{"formula": "AgAl", "sg": "I4mm", "case": "neutral Ag vacancy (site 4 of 4), 24-atom cell", "xc": "DFT-PBEsol", "mean density of states in a window of roughly ±0.4 eV centred on EF [states/eV per atom]": 0.367}
{"formula": "HfGaAl2", "sg": "Fmmm, No. 69", "xc": "BEEF-vdW", "mean density of states in a window of roughly ±0.4 eV centred on EF [states/eV per atom]": 0.313}
{"formula": "Sc3RuGa3Ge2", "sg": "P31m, No. 157", "case": "W_{Sc} center, 1 in every 9 substituted", "xc": "DFT-r2SCAN", "mean density of states in a window of roughly ±0.4 eV centred on EF [states/eV per atom]": 0.300}
{"formula": "Ca2NbPt3Ge4", "sg": "P-4m2, No. 115", "case": "neutral Pt_{Ge} center (site 2 of 3), supercell size: 30 atoms", "xc": "HLE17", "mean density of states in a window of roughly ±0.4 eV centred on EF [states/eV per atom]": 0.511}
{"formula": "HfZr4NbN6", "sg": "P3m1, No. 156", "case": "P_{N} center (site 6 of 6), 1 in every 18 substituted", "xc": "DFT-PBEsol", "mean density of states in a window of roughly ±0.4 eV centred on EF [states/eV per atom]": 0.341}
{"formula": "Fe2Co3Pt4", "sg": "C2/m, No. 12", "xc": "HISS", "mean density of states in a window of roughly ±0.4 eV centred on EF [states/eV per atom]": 0.277, "spin polarization near the Fermi level [%]": -31.28, "largest on-site spin moment [Bohr magnetons]": 3.599}
{"formula": "PdPtNi2SiGe", "sg": "P21/m", "xc": "N12", "mean density of states in a window of roughly ±0.4 eV centred on EF [states/eV per atom]": 0.236}
{"formula": "Hf3GaN2", "sg": "P63/mmc", "xc": "DFT (LDA)", "mean density of states in a window of roughly ±0.4 eV centred on EF [states/eV per atom]": 0.370}